Hg₂In₃S₁₂ScSn₂ (No. 12)
functional: r2SCAN+rVV10
ΔH_f: -0.75 eV per atom

Ba₃CaF₈ (No. 139)
functional: r²SCAN
ΔH_f: -4.17 eV per atom

Ga3AsTe3 (R3m)
functional: r2SCAN+rVV10
ΔH_f: -0.37 eV per atom

PbPt₂Sn₃ (No. 224)
functional: r²SCAN
ΔH_f: -0.36 eV per atom

Ba₁₂O₁₇Ru₃ (No. 71)
functional: r²SCAN
ΔH_f: -2.46 eV per atom

Ac₅B₁₀C₅Ni₆Rh₄ (No. 119)
functional: r²SCAN
ΔH_f: -0.47 eV per atom

AlPSZn (No. 160)
functional: HSE06+D3
ΔH_f: -0.83 eV per atom

Ba2Sr2GeTe2 (Fdd2)
functional: r2SCAN+rVV10
ΔH_f: -1.43 eV per atom

AuLuO₂ (No. 166)
functional: r²SCAN
ΔH_f: -2.42 eV per atom

Be₉Cu₄Pd₅ (No. 123)
functional: r²SCAN
ΔH_f: -0.34 eV per atom

GaGeNaO₄ (No. 33)
functional: r²SCAN
ΔH_f: -1.99 eV per atom

BaAc4P4S (I4/m)
functional: r²SCAN
ΔH_f: -1.85 eV per atom